Calculated properties

Ag8BC3 (Pm-3m) was studied in hybrid DFT (HSE06), where its computed band gap equals 0.00 eV.
GaAl$_{2}$P$_{3}$ (P3m1) (at 4 GPa) was studied in DD-PBE0, where its computed band gap equals 2.09 eV.
Within HISS, MgTi2Mo (P4/mmm) is found to have a computed band gap of 0.00 eV.
Within DFT (LDA), PdPb$_{2}$ (I4/mcm) is found to have a computed band gap of 0.00 eV. In experiments on PdPb2 (I4/mcm), the band gap is 0 eV (C16, a metal, no gap).
Within DFT (r2SCAN), InSbV$_{2}$O$_{8}$ (P2) is found to have a computed band gap of 2.36 eV.
ZrNbWPd (Immm) (+2% uniaxial strain parallel to [010]) was studied in optB88-vdW, where its computed band gap equals 0.00 eV.
Within HISS+SOC, BaMgHg$_{2}$Al$_{2}$ (P$\bar{3}$m1) is found to have a computed band gap of 0.00 eV.
Within HSE06+D3(BJ), AsSe$_{2}$ (C2/m) is found to have a computed band gap of 1.01 eV.
Within MN15, RbAgTe (P6$_{3}$/mmc) is found to have a computed band gap of 2.25 eV.
Within hybrid DFT (HSE06), tetragonal zircon BiVO4 (I41/amd) (-0.8% uniaxial strain along [100]) is found to have a computed band gap of 3.83 eV.
spinel Mg$_{2}$GeO$_{4}$ (+1.5% uniaxial strain parallel to [001]) was studied in GW (G₀W₀@HSE06), where its computed band gap equals 6.62 eV. Experimentally, Mg2GeO4 (spinel, Fd-3m) has an optical gap of 5.1 eV (film, spectroscopic ellipsometry).
Within HSE03, ordered Ga$_{0.25}$Sc$_{0.25}$In$_{0.5}$N (Cm) is found to have a computed band gap of 1.89 eV.